MS-PBEl run on Ca4InSb(101) surface (space group P4/mmm, No. 123), thickness t = 8.6 Å (remark: doubtful: it includes the strain energy of another functional's geometry) finished: surface formation energy = 0.41 J/m²